Within r2SCAN meta-GGA, an O atom (bonded to 1 In and 2 Ga; 2.65 Å from the defect) at an O vacancy (charge 0; the missing O was bonded to 2 In, 1 Ga and 1 Zn; nearest metals In at 1.8 Å, Zn at 1.9 Å, Ga at 2.2 Å, In at 2.7 Å and Zn at 3.2 Å) in non-crystalline InGaZnO$_{4}$ (remark: not checked against measurements; a learned potential made the glass; with the core hole its sign may differ) is found to have an O 1s binding energy shift in the initial-state approximation, relative to the O mean in the pristine film of -0.57 eV and an initial-state O 1s core-level binding energy shift relative to the same atom in the defect-free structure of -0.01 eV.